Computed values

crystal	space group	case	functional	result
Ba2RhPdSn4	Amm2	-	PET-OMat-S (machine-learned potential)	shear modulus (Hill average) 17.92 GPa; Young's modulus (Hill average) 47.94 GPa; Poisson's ratio (Hill average) 0.337; longitudinal speed of sound in a polycrystal 3.200 km/s; transverse speed of sound in a polycrystal 1.585 km/s; elastic Debye temperature 174.6 K
AgHg2AlSe2S2	P1	-	PET-OMAD-S (machine-learned potential)	shear modulus (Hill average) 16.44 GPa; Young's modulus (Hill average) 45.02 GPa; Poisson's ratio (Hill average) 0.369; longitudinal speed of sound in a polycrystal 3.516 km/s; transverse speed of sound in a polycrystal 1.601 km/s; elastic Debye temperature 184.9 K
Fe5PtNi2	I4/mmm	-	PET-OMat-S (machine-learned potential)	shear modulus (Hill average) 56.55 GPa; Young's modulus (Hill average) 151.2 GPa; elastic constant C11 184.2 GPa; elastic constant C12 153.2 GPa; elastic constant C13 120.8 GPa; elastic constant C33 229.0 GPa
PbTa2O6	P4/mmm	-	r2SCAN	shear modulus (Hill average) 95.53 GPa; Young's modulus (Hill average) 250.4 GPa; elastic constant C11 445.1 GPa; elastic constant C12 81.90 GPa; elastic constant C13 133.1 GPa
LaPtO4	P-1	-	PET-OMat-S (machine-learned potential)	shear modulus (Hill average) 28.03 GPa; Young's modulus (Hill average) 75.11 GPa; Poisson's ratio (Hill average) 0.340; longitudinal speed of sound in a polycrystal 3.933 km/s; transverse speed of sound in a polycrystal 1.937 km/s; elastic Debye temperature 264.1 K
MnBPb	P21/m	-	PET-OMat-S (machine-learned potential)	shear modulus (Hill average) 16.71 GPa; Young's modulus (Hill average) 45.05 GPa; Poisson's ratio (Hill average) 0.348; longitudinal speed of sound in a polycrystal 2.825 km/s; transverse speed of sound in a polycrystal 1.364 km/s; elastic Debye temperature 178.2 K
HfAl2Ta6C6	Immm	-	PET-MAD-S 1.6 (machine-learned potential)	shear modulus (Hill average) 120.8 GPa; Young's modulus (Hill average) 309.2 GPa; Poisson's ratio (Hill average) 0.279; longitudinal speed of sound in a polycrystal 5.735 km/s; transverse speed of sound in a polycrystal 3.174 km/s; elastic Debye temperature 449.7 K
Fe6Pd5Ni	Immm	-	EAM (force field)	shear modulus (Hill average) 49.52 GPa; Young's modulus (Hill average) 135.0 GPa; Poisson's ratio (Hill average) 0.363; longitudinal speed of sound in a polycrystal 4.853 km/s; transverse speed of sound in a polycrystal 2.249 km/s; elastic Debye temperature 320.1 K
Ba2Tl2O5	Ima2	-	MACE-MPA-0 (machine-learned potential)	shear modulus (Hill average) 27.61 GPa; Young's modulus (Hill average) 73.49 GPa; Poisson's ratio (Hill average) 0.331; longitudinal speed of sound in a polycrystal 3.835 km/s; transverse speed of sound in a polycrystal 1.927 km/s; elastic Debye temperature 241.4 K
Ti2HfMoC4	C2/m	-	PET-OMat-S (machine-learned potential)	shear modulus (Hill average) 180.7 GPa; Young's modulus (Hill average) 441.8 GPa; Poisson's ratio (Hill average) 0.222; longitudinal speed of sound in a polycrystal 7.915 km/s; transverse speed of sound in a polycrystal 4.730 km/s; elastic Debye temperature 706.2 K
CSe2	P42/mnm	-	optB86b-vdW	shear modulus (Hill average) 2.10 GPa; Young's modulus (Hill average) 5.66 GPa; elastic constant C11 6.79 GPa; elastic constant C12 5.48 GPa; elastic constant C13 5.70 GPa
MgMnRh2	R-3m	-	PET-OMat-S (machine-learned potential)	shear modulus (Hill average) 57.88 GPa; Young's modulus (Hill average) 152.6 GPa; Poisson's ratio (Hill average) 0.319; longitudinal speed of sound in a polycrystal 5.113 km/s; transverse speed of sound in a polycrystal 2.639 km/s; elastic Debye temperature 362.9 K
RhCo5	P-62m	-	PBEsol	shear modulus (Hill average) 113.3 GPa; Young's modulus (Hill average) 293.9 GPa; elastic constant C11 396.4 GPa; elastic constant C12 190.3 GPa; elastic constant C13 136.9 GPa; elastic constant C33 445.3 GPa
BaBi2	Fd-3m	-	MACE-MPA-0 (machine-learned potential)	shear modulus (Hill average) 4.93 GPa; Young's modulus (Hill average) 14.11 GPa; energy relative to the P21/m structure 73.44 meV/atom; Poisson's ratio (Hill average) 0.430; longitudinal speed of sound in a polycrystal 2.210 km/s; transverse speed of sound in a polycrystal 0.774 km/s
FeRh2Al	P4/mmm	-	PET-OMat-S (machine-learned potential)	shear modulus (Hill average) 84.86 GPa; Young's modulus (Hill average) 220.8 GPa; elastic constant C11 260.9 GPa; elastic constant C12 137.1 GPa; elastic constant C13 152.2 GPa; elastic constant C33 258.9 GPa
Cd3ZnS2Te2	R3m	-	Stillinger-Weber (force field)	shear modulus (Hill average) 27.65 GPa; Young's modulus (Hill average) 70.79 GPa; elastic constant C11 88.88 GPa; elastic constant C12 33.75 GPa; elastic constant C13 34.13 GPa; elastic constant C33 102.5 GPa
Pb4SSe2Te	Cccm	-	GFN1-xTB (tight binding)	shear modulus (Hill average) 47.36 GPa; Young's modulus (Hill average) 122.6 GPa; highest zone-centre vibration of the computed cell 237.6 cm⁻¹; energy relative to the I-4m2 order -25.10 meV/atom; Poisson's ratio (Hill average) 0.294; longitudinal speed of sound in a polycrystal 4.244 km/s
ordered AlSe0.5S0.5	P2/m	-	PBEsol	shear modulus (Hill average) 13.55 GPa; Young's modulus (Hill average) 35.28 GPa; Poisson's ratio (Hill average) 0.302; longitudinal speed of sound in a polycrystal 4.137 km/s; transverse speed of sound in a polycrystal 2.201 km/s
Ba2UCrO6	Fm-3m	-	MACE-MPA-0 (machine-learned potential)	shear modulus (Hill average) 69.70 GPa; Young's modulus (Hill average) 178.8 GPa; Poisson's ratio (Hill average) 0.283; longitudinal speed of sound in a polycrystal 5.570 km/s; transverse speed of sound in a polycrystal 3.066 km/s; elastic Debye temperature 414.4 K
Rb2Cd2PBi	P4mm	-	r2SCAN	shear modulus (Hill average) 13.26 GPa; Young's modulus (Hill average) 33.51 GPa; elastic constant C11 52.93 GPa; elastic constant C12 11.81 GPa; elastic constant C13 13.56 GPa
Al2GaSe3	C2/m	-	PET-OMAD-S+D3(BJ) (machine-learned potential)	shear modulus (Hill average) 18.30 GPa; Young's modulus (Hill average) 46.26 GPa; Poisson's ratio (Hill average) 0.264
Be2SnGeSb4	I-4	-	MACE-MPA-0 (machine-learned potential)	shear modulus (Hill average) 24.69 GPa; Young's modulus (Hill average) 64.96 GPa; elastic constant C11 78.22 GPa; elastic constant C12 46.77 GPa; elastic constant C13 48.29 GPa; elastic constant C33 85.45 GPa
SrCaSn4O10	P1	-	MACE-MPA-0 (machine-learned potential)	shear modulus (Hill average) 47.67 GPa; Young's modulus (Hill average) 125.9 GPa; Poisson's ratio (Hill average) 0.321; longitudinal speed of sound in a polycrystal 5.651 km/s; transverse speed of sound in a polycrystal 2.902 km/s; elastic Debye temperature 401.7 K
RuCoPbO6	P-31c	-	MACE-MPA-0 (machine-learned potential)	shear modulus (Hill average) 39.12 GPa; Young's modulus (Hill average) 101.4 GPa; highest zone-centre vibration of the computed cell 562.7 cm⁻¹; energy relative to the P312 order -9.564 meV/atom; Poisson's ratio (Hill average) 0.296; longitudinal speed of sound in a polycrystal 4.503 km/s
FrKNaSb	P-3m1	on the lattice of FrRbNaSb	PBEsol	shear modulus (Hill average) 6.06 GPa; Young's modulus (Hill average) 14.63 GPa; elastic constant C11 24.35 GPa; elastic constant C12 7.10 GPa; elastic constant C13 5.86 GPa
Hf3TiPd12	P-3m1	-	SevenNet-0 (machine-learned potential)	shear modulus (Hill average) 39.91 GPa; Young's modulus (Hill average) 111.2 GPa; elastic constant C11 238.9 GPa; elastic constant C12 144.6 GPa; elastic constant C13 137.5 GPa; elastic constant C33 234.5 GPa
ordered Cd0.25Hg0.75Te	R3m	-	PET-MAD-S 1.6+D3(BJ) (machine-learned potential)	shear modulus (Hill average) 8.80 GPa; Young's modulus (Hill average) 24.63 GPa; elastic constant C11 58.31 GPa; elastic constant C12 34.89 GPa; elastic constant C13 29.60 GPa; elastic constant C33 63.47 GPa
TlRbLa2O4	P-6m2	on the lattice of CsRbLa2O4	PBEsol	shear modulus (Hill average) 21.78 GPa; Young's modulus (Hill average) 58.28 GPa; elastic constant C11 131.6 GPa; elastic constant C12 62.35 GPa; elastic constant C13 22.51 GPa
In6N2P3As	P3m1	-	MACE-MPA-0 (machine-learned potential)	shear modulus (Hill average) 25.80 GPa; Young's modulus (Hill average) 68.78 GPa; elastic constant C11 106.2 GPa; elastic constant C12 55.68 GPa; elastic constant C13 42.96 GPa; elastic constant C33 122.7 GPa
Eu3Sn2Se2Te3	C2/m	-	MACE-MPA-0 (machine-learned potential)	shear modulus (Hill average) 22.17 GPa; Young's modulus (Hill average) 55.76 GPa; Poisson's ratio (Hill average) 0.258; longitudinal speed of sound in a polycrystal 3.266 km/s; transverse speed of sound in a polycrystal 1.867 km/s; elastic Debye temperature 194.1 K
H8TiP2F6	P-3m1	-	SevenNet-l3i5+D3(BJ) (machine-learned potential)	shear modulus (Hill average) 8.69 GPa; Young's modulus (Hill average) 23.64 GPa; elastic constant C11 40.50 GPa; elastic constant C12 28.51 GPa; elastic constant C13 19.89 GPa; elastic constant C33 38.24 GPa
Mg4Zn2S3Te3	P3m1	on the lattice of Cd4Zn2S3Te3	PET-OMat-S+D3(BJ) (machine-learned potential)	shear modulus (Hill average) 17.25 GPa; Young's modulus (Hill average) 44.92 GPa; elastic constant C11 68.65 GPa; elastic constant C12 26.28 GPa; elastic constant C13 19.50 GPa; elastic constant C33 71.85 GPa